Computed values

MgCl₂(10-14), reaction Mg* + 2 Cl* + HI(g) → Mg vacancy + MgClI(g) + HCl(g) at a top Mg atom (originally bonded to 5 Cl), 1.56 nm² supercell by RPBE//r2SCAN+rVV10 (remark: r2SCAN+rVV10 missed its lab check on which materials etch) => overall reaction energy per atom removed 1.91 eV
adsorbate-free wurtzite ZnO(10-10), reaction Zn* + 2 Hdmae(g) → Zn vacancy holding 2 H + Zn(dmae)2(g) (dmae = 2-dimethylaminoethoxide) at a top Zn atom (originally bonded to 3 O), 1.34 nm² supercell by ωB97M-V//r2SCAN+rVV10 (remark: r2SCAN+rVV10 missed its lab check on which materials etch) => overall reaction energy per atom removed -0.23 eV
bare amorphous Al₂O₃ surface, reaction Al* + 3 HCl(g) + 2 NH3(g) → Al vacancy holding 3 H + AlCl3(NH3)2(g) at a top Al atom (originally bonded to 3 O), 1.11 nm² supercell by r2SCAN+rVV10 (remark: not checked against measurements; one patch of a glass that a learned potential made) => overall reaction energy per atom removed -4.81 eV
bulk NiO in Fm-3m, etch reaction NiO(s) + 2 Hacnac(g) → Ni(acnac)2(g) + H2O(g) (acnac = 4-iminopent-2-en-2-olate) by rev-vdW-DF2//r2SCAN+rVV10 (remark: only r2SCAN+rVV10 has a lab check's verdict) => overall reaction energy per atom removed -0.75 eV